{"compound": "Li₃N", "space_group": "Cmcm", "expt.": "Li3N (P6/mmm): refractive index 2.12 (at 589 nm)", "method": "r2SCAN meta-GGA", "photon energy at which the absorption coefficient reaches 10 μm⁻¹ [eV]": 3.087, "reflectance R at λ = 589 nm [%]": 16.57, "n(589 nm)": 2.373, "extinction coefficient k at 589 nm": 0.000, "n(193 nm)": 0.962, "extinction coefficient k at 193 nm": 1.139}
{"compound": "Ag₃SnF₇", "space_group": "R3m", "method": "DFT (PBEsol)", "photon energy at which the absorption coefficient reaches 10 μm⁻¹ [eV]": 3.347, "reflectance R at λ = 589 nm [%]": 10.83, "n(589 nm)": 1.939, "extinction coefficient k at 589 nm": 0.246, "n(193 nm)": 1.773, "extinction coefficient k at 193 nm": 0.447}
{"compound": "Cs₂CdSbH", "space_group": "P2₁/m", "system": "lattice fixed to that of Cs₂CdAsH", "method": "DFT (PBEsol)", "photon energy at which the absorption coefficient reaches 10 μm⁻¹ [eV]": 1.619, "reflectance R at λ = 589 nm [%]": 30.19, "n(589 nm)": 3.113, "extinction coefficient k at 589 nm": 0.958, "n(193 nm)": 1.121, "extinction coefficient k at 193 nm": 1.321}
{"compound": "alpha-SrAl₂O₄", "system": "under biaxial strain of -1% in the (010) plane", "expt.": "unstrained SrAl2O4 (P21): refractive index 1.663 (at 589 nm, greatest principal value)", "method": "r2SCAN meta-GGA", "photon energy at which the absorption coefficient reaches 10 μm⁻¹ [eV]": 6.434, "reflectance R at λ = 589 nm [%]": 6.371, "n(589 nm)": 1.675, "extinction coefficient k at 589 nm": 0.000, "n(193 nm)": 2.000, "extinction coefficient k at 193 nm": 0.149}
{"compound": "Li3BiO4", "space_group": "I-43m", "system": "on the lattice of Li3NbO4", "method": "GW (G0W0@r2SCAN)", "photon energy at which the absorption coefficient reaches 10 μm⁻¹ [eV]": 4.045, "reflectance R at λ = 589 nm [%]": 10.97, "n(589 nm)": 1.990, "extinction coefficient k at 589 nm": 0.000, "n(193 nm)": 1.672, "extinction coefficient k at 193 nm": 0.455}
{"compound": "Mg₂Pb₃S₃Se₂", "space_group": "R-3m", "method": "DFT (PBEsol)", "photon energy at which the absorption coefficient reaches 10 μm⁻¹ [eV]": 2.141, "reflectance R at λ = 589 nm [%]": 41.75, "n(589 nm)": 4.610, "extinction coefficient k at 589 nm": 0.429, "n(193 nm)": 1.514, "extinction coefficient k at 193 nm": 1.811}
{"compound": "PbTiGeO5", "space_group": "C2/c", "system": "at 8 GPa", "method": "r2SCAN meta-GGA", "photon energy at which the absorption coefficient reaches 10 μm⁻¹ [eV]": 3.015, "reflectance R at λ = 589 nm [%]": 18.45, "n(589 nm)": 2.506, "extinction coefficient k at 589 nm": 0.000, "n(193 nm)": 2.177, "extinction coefficient k at 193 nm": 1.140}
{"compound": "AlHf₂NbO₈", "space_group": "I-4m2", "system": "under biaxial strain of -2.4% in the (001) plane", "method": "DFT (PBEsol)", "photon energy at which the absorption coefficient reaches 10 μm⁻¹ [eV]": 4.052, "reflectance R at λ = 589 nm [%]": 14.40, "n(589 nm)": 2.223, "extinction coefficient k at 589 nm": 0.000, "n(193 nm)": 2.513, "extinction coefficient k at 193 nm": 1.016}
{"compound": "Y₃GaO₆", "space_group": "Cmc2₁", "system": "10 GPa", "method": "DD-RSH-CAM", "photon energy at which the absorption coefficient reaches 10 μm⁻¹ [eV]": 7.683, "reflectance R at λ = 589 nm [%]": 8.794, "n(589 nm)": 1.843, "extinction coefficient k at 589 nm": 0.000, "n(193 nm)": 2.081, "extinction coefficient k at 193 nm": 0.000}
{"compound": "Ca₄HfPtO₈", "space_group": "P2/m", "method": "mBJ", "photon energy at which the absorption coefficient reaches 10 μm⁻¹ [eV]": 4.208, "reflectance R at λ = 589 nm [%]": 11.83, "n(589 nm)": 2.048, "extinction coefficient k at 589 nm": 0.000, "n(193 nm)": 1.839, "extinction coefficient k at 193 nm": 0.534}
{"compound": "Mg₅HgS₄Se₂", "space_group": "P3m1", "system": "under biaxial strain of -4.5% in the (11-20) plane, other dimensions fixed", "method": "HSE06 hybrid DFT", "photon energy at which the absorption coefficient reaches 10 μm⁻¹ [eV]": 4.545, "reflectance R at λ = 589 nm [%]": 14.29, "n(589 nm)": 2.215, "extinction coefficient k at 589 nm": 0.000, "n(193 nm)": 2.857, "extinction coefficient k at 193 nm": 0.746}
{"compound": "PbSe", "space_group": "I-43m", "expt.": "PbSe (Fm-3m): refractive index 4.7", "method": "HSE06 hybrid DFT", "photon energy at which the absorption coefficient reaches 10 μm⁻¹ [eV]": 2.953, "reflectance R at λ = 589 nm [%]": 15.57, "n(589 nm)": 2.304, "extinction coefficient k at 589 nm": 0.000, "n(193 nm)": 1.082, "extinction coefficient k at 193 nm": 1.891}
{"compound": "AuS₂Cl", "space_group": "C222₁", "system": "-0.5% uniaxial strain parallel to [100]", "method": "DD-r2SCANH", "photon energy at which the absorption coefficient reaches 10 μm⁻¹ [eV]": 2.272, "reflectance R at λ = 589 nm [%]": 32.75, "n(589 nm)": 3.671, "extinction coefficient k at 589 nm": 0.122, "n(193 nm)": 2.186, "extinction coefficient k at 193 nm": 0.984}
{"compound": "GaAlSTeSe", "space_group": "P1", "system": "under biaxial strain of -1.5% in the (100) plane, other dimensions fixed", "method": "DFT (PBEsol)", "photon energy at which the absorption coefficient reaches 10 μm⁻¹ [eV]": 2.411, "reflectance R at λ = 589 nm [%]": 30.97, "n(589 nm)": 3.505, "extinction coefficient k at 589 nm": 0.124, "n(193 nm)": 1.650, "extinction coefficient k at 193 nm": 2.368}
{"compound": "CsGeBr₃", "space_group": "P4/mmm", "method": "r2SCAN meta-GGA", "remark": "doubtful: the k-mesh, or the interpolation on it, may be too coarse", "photon energy at which the absorption coefficient reaches 10 μm⁻¹ [eV]": 1.698, "reflectance R at λ = 589 nm [%]": 25.85, "n(589 nm)": 2.859, "extinction coefficient k at 589 nm": 0.729}
{"compound": "CdSnO₃", "space_group": "R-3c", "method": "r2SCAN meta-GGA", "photon energy at which the absorption coefficient reaches 10 μm⁻¹ [eV]": 3.369, "reflectance R at λ = 589 nm [%]": 14.97, "n(589 nm)": 2.261, "extinction coefficient k at 589 nm": 0.050, "n(193 nm)": 2.309, "extinction coefficient k at 193 nm": 0.750}
{"compound": "VAsO5", "space_group": "P4/nmm", "method": "rev-vdW-DF2", "photon energy at which the absorption coefficient reaches 10 μm⁻¹ [eV]": 2.557, "reflectance R at λ = 589 nm [%]": 22.57, "n(589 nm)": 2.784, "extinction coefficient k at 589 nm": 0.250, "n(193 nm)": 2.051, "extinction coefficient k at 193 nm": 1.052}
{"compound": "Ge2SiN4", "space_group": "I-42d", "system": "+2% uniaxial strain along [001]", "method": "DFT (PBEsol)", "photon energy at which the absorption coefficient reaches 10 μm⁻¹ [eV]": 4.257, "reflectance R at λ = 589 nm [%]": 17.55, "n(589 nm)": 2.442, "extinction coefficient k at 589 nm": 0.000, "n(193 nm)": 2.800, "extinction coefficient k at 193 nm": 1.087}
{"compound": "KBiZr₂O₆", "space_group": "R3", "method": "DSH", "photon energy at which the absorption coefficient reaches 10 μm⁻¹ [eV]": 6.152, "reflectance R at λ = 589 nm [%]": 11.89, "n(589 nm)": 2.053, "extinction coefficient k at 589 nm": 0.000, "n(193 nm)": 2.885, "extinction coefficient k at 193 nm": 0.535}
{"compound": "GeSe₂", "space_group": "P4₁2₁2", "expt.": "GeSe2 (phase not stated): refractive index 3.32 (at 589 nm, greatest principal value)", "method": "DFT-LDA", "photon energy at which the absorption coefficient reaches 10 μm⁻¹ [eV]": 1.576, "reflectance R at λ = 589 nm [%]": 42.04, "n(589 nm)": 3.741, "extinction coefficient k at 589 nm": 1.828, "n(193 nm)": 1.773, "extinction coefficient k at 193 nm": 2.104}
{"compound": "tetragonal AgInSe₂", "expt.": "refractive index 2.62 (chalcopyrite, at 10600 nm)", "method": "HSE06 hybrid DFT", "photon energy at which the absorption coefficient reaches 10 μm⁻¹ [eV]": 2.570, "reflectance R at λ = 589 nm [%]": 21.61, "n(589 nm)": 2.701, "extinction coefficient k at 589 nm": 0.292, "n(193 nm)": 2.268, "extinction coefficient k at 193 nm": 1.508}
{"compound": "SiH₄", "space_group": "C2/c", "method": "r2SCAN+D3(BJ)", "photon energy at which the absorption coefficient reaches 10 μm⁻¹ [eV]": 7.234, "reflectance R at λ = 589 nm [%]": 5.795, "n(589 nm)": 1.634, "extinction coefficient k at 589 nm": 0.000, "n(193 nm)": 2.089, "extinction coefficient k at 193 nm": 0.000}
{"compound": "ZnGa₂S₂TeSe", "space_group": "P1", "system": "+0.8% uniaxial strain parallel to [001]", "method": "SCAN+rVV10", "photon energy at which the absorption coefficient reaches 10 μm⁻¹ [eV]": 2.705, "reflectance R at λ = 589 nm [%]": 26.05, "n(589 nm)": 3.080, "extinction coefficient k at 589 nm": 0.113, "n(193 nm)": 2.114, "extinction coefficient k at 193 nm": 2.145}
{"compound": "BeHg₃S₄", "space_group": "P-43m", "system": "0.5 GPa", "method": "HSE06 hybrid DFT", "photon energy at which the absorption coefficient reaches 10 μm⁻¹ [eV]": 2.961, "reflectance R at λ = 589 nm [%]": 20.09, "n(589 nm)": 2.610, "n(193 nm)": 2.598, "extinction coefficient k at 193 nm": 1.054}